Q: What does HSE06 give for a W_{i} center in GaAs (charge +3, spin 3/2, about Td symmetry, nucleus: As with 4 Ga at 2.51 to 2.53 Å and 1 W at 2.81 Å, 2.81 Å from the atom with the most spin, mean of 6 alike)?
A: The quadrupole coupling constant e²qQ/h of ⁷⁵As is -49.0 MHz, the asymmetry of the EFG tensor is 0.84, the Voronoi spin population of the atom is 0.077 electrons, the s-orbital spin population in the atom's PAW sphere is 0.001 electrons, the local p-channel spin population (PAW-sphere projection) is 0.027 electrons and the d-projected spin magnetization within the atom's PAW sphere is 0.002 electrons.